Simulation summary

Task: estimate the r²SCAN result for Ba8O24Ta7 (P3m1).
Answer: net magnetic moment 0.00 μB per atom

Task: estimate the HSE06 result for Ca2GaN4Sb (P21) (no spin).
Answer: theoretical band gap 2.56 eV

Task: estimate the r²SCAN result for GaN2Ti3 (P63/mmc).
Answer: volume 11.8 Å³ per atom

Q: What does r2SCAN+rVV10 give for Ba8Ag7PbTe8F8 (I-4m2) (remark: the magnetic order is undecided)?
A: The net magnetic moment is 0.03 μB per atom.

Task: estimate the r²SCAN result for Ba16RhZr3Ti12O48 (R3m) (remark: the magnetic order is undecided).
Answer: net magnetic moment 0.01 μB per atom

Task: estimate the r²SCAN result for MnPd6Bi (P4/mmm) (face: (0 0 1)).
Answer: surface energy of the lowest termination of (001) 0.71 J/m² and work function of the lowest termination of (001) 3.90 eV

Task: estimate the r²SCAN result for gold dissolved at low concentration in FeMo4Ta5 (P4/mmm).
Answer: heat of solution of Au -0.04 eV, heat of solution of Au at saturation 0.26 eV and change of volume by one atom of Au 1.9 Å³

Experiment gives Al2MgO4 (spinel, Fd-3m) a mean surface energy of 1.8 J/m² (surface enthalpy, average over faces, derived indirectly, oxide melt solution calorimetry).
Q: What does r²SCAN give for calcium ferrite-type Al2MgO4?
A: The elongation of the equilibrium shape is 1.07, the flatness of the equilibrium shape is 1.32, the share of the equilibrium shape on its main form of face is 36 %, the mean surface energy of the equilibrium shape is 1.54 J/m², the formation energy of a 5 nm particle is -3.075 eV per atom and the sphericity of the equilibrium shape is 0.903.